compound  symmetry  case  functional  remark  result
sapphire (aluminum oxide)  -  F–vacancy defect pair (F_O–V_Al), charge -1, spin 1/2, about C1 symmetry, nucleus: F with 3 Al at 1.84 to 2.05 Å, part of the defect, 3.1 Å from the atom with the most spin  PBEsol on HSE06 geometries  -  net spin within the atom's Voronoi cell 0.000 electrons
alpha-quartz silica  P3221  Si-site vacancy, charge -1, spin 1/2, about C1 symmetry, nucleus: O with 1 Si at 1.64 Å, with the most spin  r2SCAN on HSE06 geometries  this charge is never the stable one  ¹⁷O nuclear quadrupole coupling e²Qq/h -13.3 MHz; net spin within the atom's Voronoi cell 0.814 electrons
monoclinic (P21/c) Hf0.5Zr0.5O2 with Sr on 6.25% of the cation sites and compensating vacancies on 3.12% of the O sites  -  clamped to the polar phase's (001) plane at 0% biaxial strain, in its own lowest orientation, one quasi-random Hf15Zr15Sr2O62 cell  r2SCAN  not checked against measurements  shortest pseudocubic lattice parameter 5.058 angstrom; intermediate pseudocubic lattice parameter 5.290 angstrom; maximum pseudocubic lattice parameter 5.317 angstrom
unpassivated, adsorbate-free p(2x2) Si(100) with asymmetric surface dimers  -  reaction Si3H8 → Si2H5* + SiH3*, 1.18 nm² of surface per supercell  r2SCAN+rVV10  not checked against measurements  energy of the adsorbed products relative to the separated reactants -2.56 eV